First-principles data

PBE+rVV10L run on rhombohedral AgNiAsCl (R3m), under 20 GPa finished: density of states within about 0.2 eV of the Fermi level = 0.478 states/eV per atom, mean Fermi velocity = 3.700 10⁵ m/s
GGA-PBE run on hexagonal TiTa (P-6m2) finished: density of states within about 0.2 eV of the Fermi level = 1.536 states/eV per atom, mean Fermi velocity = 3.049 10⁵ m/s